First-principles data

Calculations on K5Ti3F14 (P4/mnc) with r2SCAN+U yield a CBM effective mass of 47.00 m0.
Calculations on WF6 (tungsten hexafluoride) (Pnma) with r2SCAN+rVV10 yield a CBM effective mass of 19.00 m0.
Calculations on CrPaO5 (C2) with DFT-r2SCAN yield a CBM effective mass of 5.20 m0.
Calculations on Ba4Pt3O9 (P1) with DFT-r2SCAN yield a CBM effective mass of 2.70 m0.
Calculations on Ti3NbO8 (C2/m) with r2SCAN+U yield a CBM effective mass of 1.20 m0.
Calculations on NaSr2AcTe4 (P2/m) with r2SCAN+rVV10 yield a CBM effective mass of 0.42 m0.
With r2SCAN+rVV10, we obtain for Y2Ag2USe6 (P-1) a CBM effective mass of 2.80 m0.
With r2SCAN+U+rVV10, we obtain for RbNiInBr6 (P312) a CBM effective mass of 19.00 m0.
Calculations on KSc2F7 (Cmmm) with DFT-r2SCAN yield a CBM effective mass of 2.70 m0.
With r2SCAN+rVV10, we obtain for CsBiSe2 (R3m) a CBM effective mass of 0.21 m0.
Calculations on NaCuHfSe2S (Cmcm) with DFT-r2SCAN yield a CBM effective mass of 0.53 m0.
Calculations on SrZnOSe (P6_3mc) with DFT-r2SCAN yield a CBM effective mass of 0.22 m0.
Calculations on K2YNpSe4 (P2/m) with r2SCAN+rVV10 yield a CBM effective mass of 0.51 m0.
Calculations on YAgF4 (Cmmm) with DFT-r2SCAN yield a CBM effective mass of 0.62 m0.
With DFT-r2SCAN, we obtain for Pb4Zr2Ta2O13 (P1) a CBM effective mass of 0.41 m0.
Calculations on TlGaCr2O8 (P-3m1) with DFT-r2SCAN yield a CBM effective mass of 5.10 m0.
Calculations on Na2PbHgBr6 (R3) with r2SCAN+rVV10 yield a CBM effective mass of 0.97 m0.
With r2SCAN+rVV10, we obtain for Cs2NpBr4Cl2 (C2/m) a CBM effective mass of 14.00 m0.
With r2SCAN+rVV10, we obtain for Na3VSe4 (P-43m) a CBM effective mass of 4.00 m0.
Calculations on SrHfN2 (I-42d) with DFT-r2SCAN yield a CBM effective mass of 0.43 m0.
Calculations on In2ZrF11 (Ibam) with DFT-r2SCAN yield a CBM effective mass of 31.00 m0.
Calculations on Fe2RhCl8 (Cm) with r2SCAN+U+rVV10 yield a CBM effective mass of 36.00 m0.
Calculations on Tl4Nd3DyS8 (R-3m) with r2SCAN+rVV10 yield a CBM effective mass of 0.94 m0.
Calculations on CsAgSiO3 (C2/m) with DFT-r2SCAN yield a CBM effective mass of 0.76 m0.
With r2SCAN+rVV10, we obtain for C15H15N3O5Zn (P-1) a CBM effective mass of 31.00 m0.
Calculations on RhSnS (P21/c) with DFT-r2SCAN yield a CBM effective mass of 2.20 m0.
With r2SCAN+rVV10, we obtain for Ba2CuAsO (P2_1/m) a CBM effective mass of 0.62 m0.
With r2SCAN+rVV10, we obtain for ordered K2Se0.8S0.2 (I4/m) a CBM effective mass of 0.35 m0.
With r2SCAN+rVV10, we obtain for Na2AgCaBr5 (Cmc21) a CBM effective mass of 0.37 m0.
Calculations on Cs2LiVS4 (Fddd) with r2SCAN+rVV10 yield a CBM effective mass of 1.70 m0.
With r2SCAN+U, we obtain for Ni3Ti2Te3O16 (Cm) a CBM effective mass of 0.76 m0.
Calculations on Cs2Li2SnBr6 (C2/m) with r2SCAN+rVV10 yield a CBM effective mass of 0.70 m0.